First-principles data

Hf$_{2}$Zr$_{2}$O (#123), nitrogen at an interstitial site by DFT (r2SCAN) → binding energy of one added N atom 3.65 eV, volume that one added N atom takes up 1.4 Å³, change of the cell's net moment with one N atom added 0.00 μB
CrP$_{2}$ (chromium diphosphide) (#12), nitrogen at an interstitial site by DFT (r2SCAN) → binding energy of one added N atom -2.33 eV, volume that one added N atom takes up 11.2 Å³, change of the cell's net moment with one N atom added 0.00 μB